Computed values

compound; symmetry; method; density [g/cm³]; energy above competing phases [meV/atom]; cohesive energy [eV/atom]; states at Fermi level [per eV per atom]
scandium cobalt boride ScCo3B2; P6/mmm; r²SCAN; 6.68; 6; 5.54; 0.34